Calculated properties

We ran DFT-HSE06 on lutetium orthoniobate (LuNbO$_{4}$) (C2/m) and found that its calculated band gap is 4.9 eV.
We ran DFT-PBEsol on TaNiCu (P$\bar{6}$m2) and found that its resistivity at 300 K is 25 μΩ cm.